{"formula": "ScAg2Zn", "sg": "I-4m2", "xc": "DFT (r2SCAN)", "wavelength of the dip in R(λ) [nm]": 400, "reflectance at the local minimum of the reflection spectrum [%]": 37}
{"formula": "NaTbP2S6", "sg": "P-1", "xc": "r2SCAN shifted to the HSE06 gap", "long-wavelength refractive index": 2.28, "ion-clamped dielectric constant": 5.22, "optical constant n at 589 nm": 2.39, "zero-frequency electronic birefringence Δn(0)": 0.203, "refractive-index anisotropy at 589 nm": 0.225, "Abbe number": 18}
{"formula": "CaCe3P4", "sg": "Cmmm", "xc": "DFT (r2SCAN)", "density of states at the Fermi energy [per eV per atom]": 1.50}
{"formula": "LuCrO2", "sg": "P2/c", "xc": "r2SCAN+U", "calculated band gap E_g [eV]": 0.44}
{"formula": "Ru9Zn7Sb8", "sg": "Fm-3m", "xc": "DFT (r2SCAN)", "density of states at the Fermi energy [per eV per atom]": 0.38}
{"formula": "HfSb", "sg": "Cmcm", "xc": "DFT (r2SCAN)", "spectral reflectance R(λ) at 450 nm [%]": 46, "spectral reflectance R(λ) at 550 nm [%]": 47, "spectral reflectance R(λ) at 633 nm [%]": 49, "spectral reflectance R(λ) at 650 nm [%]": 49}
{"formula": "Rb2(HF)(BF4)F", "sg": "Cm", "xc": "DFT (r2SCAN)", "energy offset between the first and second valence bands [eV]": 0.00}
{"formula": "YAm4O9", "sg": "Imm2", "xc": "DFT (r2SCAN)", "atomic volume [Å3/atom]": 14.1}
{"formula": "Sr4LaAg5", "sg": "P4/mmm", "xc": "DFT (r2SCAN)", "La–Ag nearest-neighbor distance [Å]": 3.25, "Sr–Ag nearest-neighbor distance [Å]": 3.35}
{"formula": "LaEuAl3O7", "sg": "P2_1", "xc": "DFT (r2SCAN)", "saturation magnetization [T]": 0.50}
{"formula": "strontium nickel niobate", "sg": "P-3m1", "xc": "r2SCAN+U", "ΔE_hull [meV/atom]": 0.0, "mass per unit volume [g/cc]": 5.64}
{"formula": "Cu2InAlTe4", "sg": "I-4", "xc": "r2SCAN+rVV10", "bulk modulus [GPa]": 55}
{"formula": "Sn4(C2O4)(PO4)2", "sg": "P2_1/c", "xc": "hybrid DFT (HSE06)", "calculated direct band gap [eV]": 3.29, "calculated band-gap energy (incl. SOC) [eV]": 3.29, "calculated SOC-corrected minimum direct gap [eV]": 3.29}
{"formula": "AgMoCl6", "sg": "R-3", "xc": "r2SCAN+U+rVV10", "calculated band gap E_g [eV]": 0.00}
{"formula": "HfIrPd2", "sg": "P4/mmm", "xc": "DFT (r2SCAN)", "unscreened plasma energy of the conduction electrons [eV]": 4.55, "minimum unscreened ħω_p over polarizations [eV]": 4.19, "energy of the lowest plasmon mode [eV]": 9.60, "α_s (opaque sample) [%]": 45, "luminous transmittance of a 10 nm thick film [%]": 15, "width of the energy range where the principal components of Re ε differ in sign [eV]": 0.00}
{"formula": "ordered Hf0.5Ti0.5C", "sg": "R-3m", "xc": "DFT (r2SCAN)", "Ti–C nearest-neighbor distance [Å]": 2.21, "Hf–C nearest-neighbor distance [Å]": 2.28}